First-principles data

r²SCAN run on ZrSiO4 (I41/amd), Ge on Zr's site finished: Bader charge on Ge for defect charge state q = +2 = 2.58 e, Bader charge on Ge for defect charge state q = 0 = 2.54 e, Bader charge on Ge for defect charge state q = -2 = 1.49 e